Ca + Mn system (two neutral atoms in free space), lowest state found, impact parameter b = 0, vs. Ecm by scalar-relativistic MP2 (remark: not checked against measurements; far from CCSD(T), as second order isn't enough) => minimum internuclear distance at a collision energy of 10 eV 1.393 Å, minimum internuclear distance at a collision energy of 30 eV 1.158 Å
gaseous Rh(CH2CHCH2)2(C2H5) by ωB97X-D3(BJ) => permanent dipole moment 0.19 D